First-principles data

DFT (PBEsol) predicts that orthorhombic Co2RuGeSi2 (space group Amm2, orthorhombic) (under uniaxial strain of +2% in the [001] direction, other dimensions fixed) has a spin polarisation near the Fermi level of -32.28 %, a largest atomic spin magnetic moment of 0.708 μ_B, an energy difference ΔE with respect to the unstrained lattice of 3.897 meV per atom and a uniaxial tensile stress (negative in compression) of 5.495 GPa.
SevenNet-l3i5 (machine-learned potential) predicts that orthorhombic YGe3 (space group Cmcm, orthorhombic) (4 GPa) has an average volume per atom of 20 Å³/atom.
DFT (PBEsol) predicts that B2 NiAl (space group Pm-3m) has a density of 6.064 g/cc, a mean nearest-neighbour (NN) spacing of 2.479 Å, an a-axis length of 2.863 Å and an avg. NN distance at the Al site (12 neighbors) of 2.607 Å. When it is measured, the density is 5.86 g/cm³ and a = 2.887 Å (B2).
HSE06 hybrid DFT predicts that monoclinic VTaMgO6 (space group Cm, monoclinic) has an a-axis length of 9.517 Å, a lattice parameter b of 3.645 Å, a c of 6.661 Å, a density of 5.549 g/cc, a mean nearest-neighbour (NN) spacing of 1.805 Å and a β (conventional cell) of 114.2 deg.
r2SCAN meta-GGA predicts that tetragonal Cr7Si (space group I4/mmm, tetragonal) has an average volume per atom of 11 Å³/atom.
MACE-MPA-0 (machine-learned potential) predicts that NpSe2 (space group P4/nmm) has a Voigt–Reuss–Hill shear modulus of 32.37 GPa, an E_Hill of 84.61 GPa, a C11 of 116.3 GPa, a C12 of 55.04 GPa, a C13 of 46.69 GPa and a C33 of 128.2 GPa.
PET-OMat-S (machine-learned potential) predicts that In2Al3BN6 (space group R3) has a Voigt–Reuss–Hill shear modulus of 78.95 GPa, an E_Hill of 201.2 GPa, a C11 of 324.0 GPa, a C12 of 111.7 GPa, a C13 of 71.91 GPa and a C33 of 216.0 GPa.
HSE06 hybrid DFT gives hexagonal Ag4Mg6Ba (space group P-6m2, hexagonal) (remark: doubtful: it includes the strain energy of another functional's geometry) a heat of formation of -0.2 eV per atom.
r2SCAN meta-GGA predicts that P2-NaCoO2 (space group P63/mmc) (+1.5% shear strain between [1-100] and [0001]) (remark: doubtful) has a me* of 1.14 mₑ.
r²SCAN+rVV10 predicts that monoclinic InAlZr4 (space group Pm, monoclinic) has a DOS within ~0.4 eV of EF of 0.886 states/eV per atom.
PET-OMAD-S (machine-learned potential) gives orthorhombic PdO2F (space group C2221, orthorhombic) (-1.5% isotropic strain within the (010) plane) an average volume per atom of 11 Å³/atom.
TASK predicts that Se2Te (space group C2) (remark: doubtful) has a harmonic mean of the directional hole effective masses of 0.258 mₑ.
PET-MAD-S 1.6+D3(BJ) (machine-learned potential) predicts that trigonal Sn3TiSSe7 (space group P3m1, trigonal) has a C44 of 9.13 GPa and a ν_VRH of 0.271.
r2SCAN meta-GGA predicts that Pb3SnHgS5 (space group R3m) has a me* of 0.30 mₑ.
DFT (PBEsol) predicts that rhombohedral Pb3WS4Se4 (space group R3m, rhombohedral) (same cell size and shape as WSn3S4Se4) has a DOS within ~0.4 eV of EF of 0.502 states/eV per atom.
SOGGA11 gives tetragonal PdSr2H4 (space group I4/mmm, tetragonal) (remark: without LO-TO splitting) a highest optical phonon frequency at Γ of 1685 cm^-1.